{"formula": "densified form of amorphous SiO2", "case": "one Ne atom", "xc": "r2SCAN on r2SCAN+rVV10 geometries", "remark": "not checked against measurements; the glass is a bond-switching model", "E(host + gas) − E(host) − E(free gas) at the most stable site (median of 5 cells) [eV]": -0.03}